DFT results

B2GP-PLYP-D3(BJ)//ωB97X-D3(BJ) predicts that electron-attachment-induced PH<sub>3</sub> loss from gas-phase TiF<sub>4</sub>(PH<sub>3</sub>) giving TiF<sub>4</sub>⁻ (remark: not checked against measurements) has a thermochemical onset at 0 K of -1.37 eV. ωB97M-V//ωB97X-D3(BJ) predicts that the gas-phase ion-pair formation e⁻ + BH2(NMe3) → BH(NMe3)⁺ + H⁻ + e⁻ (remark: not checked against measurements) has a thermochemical onset at 0 K of 9.01 eV. PBE0-D3(BJ)//ωB97X-D3(BJ) gives the gas-phase dissociative electron attachment e⁻ + BMe3 → BMe2⁻ + CH3 (remark: not checked against measurements) a thermochemical onset at 0 K of 4.41 eV. B2GP-PLYP-D3(BJ)//ωB97X-D3(BJ) gives the gas-phase reaction e + IrCl2Br2 → IrClBr2 + Cl⁺ + 2e (remark: not checked against measurements; a ground state's spin is unsure) a thermochemical onset at 0 K of 15.24 eV.